First-principles data

BiAlO$_{3}$ in P2$_{1}$/m; MACE-MPA-0 (machine-learned potential); incompressibility 74 GPa
TiPt$_{2}$Al in P4/mmm; DFT (r2SCAN); incompressibility 207 GPa
Au$_{7}$Ni$_{3}$ in C2/m; EAM (force field); incompressibility 160 GPa
SrYF$_{5}$ in P4/mmm; SevenNet-0+D3(BJ) (machine-learned potential); incompressibility 90 GPa
Sr$_{2}$HfZrP$_{4}$ in Imma; MACE-MPA-0 (machine-learned potential); incompressibility 79 GPa
Pd3Se4 in Fd-3m; hybrid DFT (HSE06); incompressibility 97 GPa
Sr$_{7}$Bi$_{3}$O$_{2}$ in I4/mmm; MACE-MPA-0 (machine-learned potential); incompressibility 36 GPa
CrMoN2 in P-3m1; PET-OMat-S (machine-learned potential); incompressibility 270 GPa
PbB$_{2}$ZrO$_{6}$ in R$\bar{3}$; DFT (r2SCAN); incompressibility 114 GPa
Nb$_{2}$GaC in R$\bar{3}$m; HSE12s; incompressibility 179 GPa
Ti$_{2}$W$_{3}$O$_{12}$ in Pbcn; CHGNet 0.3.0 (machine-learned potential); incompressibility 15 GPa
Ti$_{4}$Ga$_{3}$Al in Pmm2; DFT (r2SCAN); incompressibility 125 GPa